Crystal	System	Theory	Remark	Result
clean (001) surface of monoclinic HfO2	ordered monolayer of the alcohol C18H38O (R-OH → RO* + H*, R = octadecyl, H* on a surface anion), 2-molecule cell, 2.53 molecules/nm²	rev-vdW-DF2	-	count of tail torsion angles in the gauche state 0 per cell; avg. no. of bonds to substrate 2 per molecule; mean O_ads–Hf_surf bond length 2.15 angstrom
clean Cu(100) single-crystal surface	ordered monolayer of the phosphonic acid C12H27O3P (R-PO(OH)2 → RPO3H* + ½ H2, R = dodecyl), 2-molecule cell, 5.26 molecules/nm²	rev-vdW-DF2	a proton has passed between the heads, so the equation gives their average form	count of tail torsion angles in the gauche state 0 per cell; avg. no. of bonds to substrate 2.5 per molecule; mean O_ads–Cu_surf bond length 2.03 angstrom